- amorphous-phase LaAlO$_{3}$, reaction Al-O + H2 → Al-H + H-O of one molecule with one Al-O bond, at one 1.81 Å bond picked as typical, with the attacked Al bonded to 5 O, and the leaving O to 2 Al and 1 La at angles of 114° and 125° to the bond, with the molecule beside it, before it reacts: r2SCAN+rVV10 (remark: a learned potential made the glass; other bonds change too) Bader charge on Al at the site of attack 2.50 e, Bader charge on the leaving O atom -1.62 e, Bader charge q of the attacking H from the incoming molecule -0.02 e, QTAIM charge of the transferred H atom -0.04 e